| Formula | Space group | System | Functional | Remark | Result |
|---|---|---|---|---|---|
| silylated SiO$_2$ (α-cristobalite, (101) face) with 2.4 –OSi(CH₃)₃ and 2.4 residual OH per nm² | - | C atom (in a molecule with no bond to the surface; bonded to 3 H and C) of intact adsorbed BuNH2, surface coverage 0.61 nm⁻² | HSE06 ΔSCF on r2SCAN+rVV10 geometries | not checked against measurements; one of several forms of this termination | core-level C 1s binding-energy shift (relative to C bonded to 3 H and C in gaseous BuNH2) -0.49 eV |
| La$_2$O$_3$(0001) (hexagonal, hydroxylated, 10.0 OH/nm²) | - | surface O atom (bonded to 2 H and 2 La; donating an H bond to O; 0.2 Å below the adsorbate-free surface's top heavy atom) beside reacted Cl2 (split into 2 × Cl (on La)), surface coverage 0.83 nm⁻² | HSE06 ΔSCF on r2SCAN+rVV10 geometries | its lab check passed, but had no case like this; one of several forms of this termination; the surface is metastable, as it has a lower form; other products may be lower; a little less sure, as it converged slowly | O 1s core ionization energy (relative to the vacuum level of the surface with no adsorbate, calibrated using one experimental peak) 536.97 eV |
| zincblende gallium arsenide | F$\bar{4}$3m, No. 216 | chlorine-on-arsenic substitution (Cl$_{\mathrm{As}}$), net magnetization 0 μB (q = +2), 1 μB (q = +1) | r2SCAN | one charge is never the lowest (negative U); one charge would lose its carrier to a band; such energies were too low in their lab check | vertical optical ionization energy, electron to the conduction band, initial charge state +1 0.41 eV; vertical photoluminescence energy for hole capture at charge +1 0.55 eV |
| near-interface Al vacancy in Al$_2$O$_3$/Al$_{0.25}$Ga$_{0.75}$N(0001) | - | 0.8 Å inside Al$_{0.25}$Ga$_{0.75}$N from its Ga-polar (0001) interface with Al$_2$O$_3$ (interface 1), bonded to 3 N and 1 O | HSE06 | one site in one model | net magnetic moment (spin only) in charge state -1 2 μ_B; smallest O-N spacing across the vacancy for defect charge -1 3.25 Å; maximum Hirshfeld spin moment on a single atom (N), charge state -1 0.76 μ_B |
| OH⁻-induced splitting of Ge(OH)$_3$-OGe(OH)$_3$ (GeO$_2$ model cluster) at its Ge–O bond under aqueous conditions | - | 2 extra explicit H2O, [etchant] = 1 M, associative pathway | PBE0-D3(BJ)/SMD//B3LYP-D4 | this method missed its lab check | activation free energy at 25 °C (largest rise from the reactants or any earlier minimum) 31.2 kJ mol⁻¹; lg(k/s⁻¹) per bond from Eyring theory at 25 °C and c(etchant) = 1 mol/L 7.3 |
| Ru(0001), with a quarter layer of O in hcp hollows (2×2) | - | band of the scissor of CH2 bonded to C and Ru (one mode per cell) at the reacting site after the step Pt(MeCp)Me3 → C9H15Pt* + H* (Pt(MeCp)Me3 dissociates at a C-H bond of the ring's methyl), 1.0 nm² cell | rev-vdW-DF2 | such values missed their lab check in r2SCAN+rVV10; the product may have lower forms | harmonic vibrational frequency 1351 cm⁻¹ |
| S on O's site near the interface of amorphous HfO2 on monolayer MoS2 | - | 1.4 Å into the amorphous HfO2 from interface 2, at a site bonded to 3 Hf | HSE06+D3(BJ) | one site in one model; one charge is only metastable; includes a wider rearrangement of the stack; this method missed its lab check; includes rebonding | 1D configuration coordinate offset ΔQ, charge states +2/+1 21.3 amu^½ Å |
| ordered Hf$_{0.5}$Zr$_{0.5}$O$_2$ | Pc, No. 7 | titanium–strontium complex (Ti$_{\mathrm{Hf}}$–Sr$_{\mathrm{Hf}}$), polar orthorhombic phase, Hf and Zr in alternate (001) planes, charge -1, spin 1/2, about C1 symmetry, nucleus: Zr with 7 O at 2.02 to 2.40 Å, 2.1 Å from the atom with the most spin | PBEsol on HSE06 geometries | this charge is never the stable one | quadrupolar coupling constant of ⁹¹Zr 26.3 MHz; atomic spin population (Voronoi partitioning) -0.008 electrons |
| reaction NH$_3$* + Cl* → NH$_2$* + HCl* on Si/Ti-terminated C54-TiSi$_2$(131) (axes a < b < c) | - | - | rev-vdW-DF2 | freeing the products takes more than this barrier; a reactant or product has no intact minimum | transition-state N–H bond length for the bond being broken 2.17 Å; TS H···Cl distance (bond formation) 1.31 Å; ν‡ (magnitude of the imaginary frequency, fixed slab) 362 cm⁻¹; net QTAIM charge on the adsorbate in the transition state -0.63 e; ΔZPE‡ (forward) -0.14 eV |
| polar orthorhombic (Pca21) ZrO$_2$ with Ce on 6.25% of the cation sites | - | +1% biaxially strained (111) film, disorder represented by a single Zr$_{30}$Ce$_2$O$_{64}$ SQS, concerted polarization flip, polar and spacer layers exchanging roles | LDA | the same calculation in r2SCAN+rVV10 missed its lab check; real films switch at far lower fields | ideal coercive field from the steepest point of the switching energy profile, forward 7.5 MV/cm; intrinsic coercive field from the maximum slope of the switching path, backward 7.6 MV/cm |
| reaction Mo((CH3)3CNH)((CH3)3CN)N* + H* → Mo((CH3)3CN)N* + (CH3)3CNH2* on Mo/N-terminated β-Mo2N(001) | - | - | harmonic transition-state theory on r2SCAN+rVV10//rev-vdW-DF2 | the same calculation in rev-vdW-DF2 missed its lab check on barriers; the barrier may be far too high, as the path may not begin at the reactant's lowest pose; only an estimate, as no saddle converged | log10 of the forward rate constant in s⁻¹ at 200 °C, per site at unit coverages -7.1; log10 of the forward rate constant in s⁻¹ at 300 °C, per site at unit coverages -3.3; log10 of the forward rate constant in s⁻¹ at 400 °C, per site at unit coverages -0.6 |
| ferroelectric orthorhombic hafnia | - | lanthanum–lanthanum complex (La$_{\mathrm{Hf}}$–La$_{\mathrm{Hf}}$), charge -1, spin 1/2, about C1 symmetry, nucleus: Hf with 7 O at 2.03 to 2.23 Å, 2.23 Å from the atom with the most spin | HSE06 | this charge is never the stable one; the defect's images may have set the spin's place; the electron may be partly the host's own; the isotropic part lacks core polarization | ¹⁷⁷Hf A-tensor eigenvalue of smallest magnitude -8.01 MHz; intermediate-magnitude principal value of the ¹⁷⁷Hf hyperfine tensor -8.64 MHz; ¹⁷⁷Hf HFC principal value A$_{ii}$ (greatest in magnitude) -9.04 MHz |
| (110)-oriented germanium in which every top surface atom carries one H atom | - | etch step (*Ge)(*GeH)2GeH + N2O(g) → (*GeH)2GeH-O-*Ge + N2(g) (N2O inserting O into the Ge-Ge back bond), in-plane cell area of 1.36 nm² | HSE06-D3(BJ)//r2SCAN+rVV10 | r2SCAN+rVV10 missed its lab check on barriers | forward barrier from the adsorbed state 2.58 eV; E$_{TS}$ (relative to separated reactants) 2.43 eV; reverse activation barrier with respect to the adsorbed final state 4.90 eV; overall reaction barrier, taken as the greatest climb from any state to a later one on the energy profile including desorption 2.58 eV |
| RuAl | Pm-3m | Cr migration by the vacancy mechanism, on Al's site, paired with a vacancy of Al | RPBE on r2SCAN geometries | the same calculation in r2SCAN missed its lab check; the vacancy wasn't relaxed in its final electronic state | diffusion activation energy at constant vacancy concentration 3.21 eV |
| the transition state of the gas-phase protolysis MoF6 + CH3SH → Mo(CH3S)F5 + HF | - | singlet path | ωB97X-D3(BJ) | - | Mo···F separation in the bond undergoing cleavage 2.15 Å; Mayer bond order for the Mo-F bond being cleaved 0.50; H···S separation in the bond undergoing cleavage 1.57 Å; Mayer bond order for the H-S bond being cleaved 0.55; length of the developing molybdenum–sulfur bond 2.52 Å; MBO of the forming Mo–S bond 0.90 |
| tetragonal PbTiO3 | P4mm | vanadium (V, which isn't a vacancy) on Pb's site | DD-RSH-CAM | this method missed its lab check | maximum stable charge state 3 e; lowest stable charge state -1 e |